First-principles data

At the optPBE-vdW level, a neutral tin-on-copper antisite (Sn_Cu) (site 1 of 4) in PdAgCu₄Sn₂ (Pm) (simulation box of 32 atoms) shows an electronic density of states near the Fermi level (within about 0.4 eV) of 0.281 states/eV per atom.
According to r2SCAN+SOC, Sc₂TeSe (R3m) has an electronic density of states near the Fermi level (within about 0.4 eV) of 0.461 states/eV per atom.
According to r2SCAN, the (001) face of Fe₂Ir (C2/m) (film thickness 5.8 Å) has a net magnetization of 2.42 Bohr magnetons per atom.
At the PBEsol level, the (110) face of ScTiCo₂ (Fm3̄m) (film thickness 8.5 Å) shows a WF of 4.00 eV.
At the HSE06 level, Cs₂Mg₂Zn₆As₃P₃ (C2) shows a hole effective mass (harmonic mean over directions) of 0.370 m0.
According to PBEsol, RhCo₃ (P4/mmm) has an atomic volume of 11.3 Å³ per atom.
According to PBEsol, the (101) face of U₂N₂Te (I4/mmm) (film thickness 3.7 Å) has a ⟨d_NN⟩ of 2.306 Å, a height difference between the highest and lowest nuclei in the film of 1.939 Å and a separation of the closest pair of atoms of 2.124 Å.
At the PBEsol+D3(BJ) level, the (100) face of RbKMgH₄ (I4mm) (film thickness 10.1 Å) shows a valence band maximum below the vacuum level of 3.48 eV.
At the r2SCAN level, a neutral antimony monovacancy (V_Sb) in La₅Si₂Sb (Fmmm) (simulation box of 32 atoms) (remark: doubtful: the cells may differ in a second way, such as a distortion that only some of them made, so their differences needn't come from the stated change) shows an electronic density of states near the Fermi level (within about 0.4 eV) of 1.132 states/eV per atom.
According to r2SCAN, the (010) face of Mg₄La₂IrRh (Amm2) (film thickness 10.4 Å) has an electronic density of states near the Fermi level (within about 0.2 eV) of 0.588 states/eV per atom.
At the PBEsol level, a (11-20) film of CoPt2Ni2Si4 (about 8 Å thick) shows an a-axis lattice constant of 6.733 Å, a lattice constant b of 9.410 Å, a ⟨d_NN⟩ of 2.276 Å and a height difference Δz between the highest and lowest atoms of 6.254 Å.
According to PET-MAD-S 1.6 (machine-learned potential), PtPd6Ag2 (C2/m) has an enthalpy of formation of -0.03 eV atom⁻¹.